Simulation summary

When the (010) surface plane of CoNb (space group Pnma) (d_slab = 4.0 Å) is calculated with MACE-MPA-0 (machine-learned potential), the surface formation energy is 2.26 J m-2.
When the (100) surface of PbO (space group P212121) (7.9 Å film) is calculated with MACE-MPA-0 (machine-learned potential), the surface formation energy is 0.28 J m-2.
We ran HISS on the (11-20) surface plane of In3Ni2 (space group P-3m1) (d_slab = 8.7 Å) (remark: doubtful: it includes the strain energy of another functional's geometry) and found that its surface formation energy is 1.18 J m-2.
When the (10-11) surface plane of AlB2-type scandium diboride (space group P6/mmm) (d_slab = 8.5 Å) is calculated with r²SCAN, the surface formation energy is 2.45 J m-2.